First-principles data

[DFT-r2SCAN] SrMgCdAs₂O₈ (space group R3, rhombohedral) (remark: doubtful): harmonic mean of the directional hole effective masses = 3.891 m_0
[SCAN+rVV10] RhClBr₂ (space group C2/m, monoclinic): harmonic mean of the directional hole effective masses = 2.312 m_0